Simulation summary

[PBEsol] Al3Sc in Pm-3m, randomly distributed Sc vacancies, 12.0 defects per 100 lattice sites, i.e. 48% of the Sc sublattice: mass per unit volume = 2.70 g/cc, volume change relative to the perfect crystal with the same number of lattice sites (uncertainty at least 0.5 percentage points) = -5.4 %